First-principles data

* Cl GB diffusion in fcc Cu (along the Σ3(112)[1-10] STGB): r2SCAN (remark: this method missed its lab check; may depend on the cell's width) Cl_Cu–V_Cu pair migration barrier along [1-10] 0.80 eV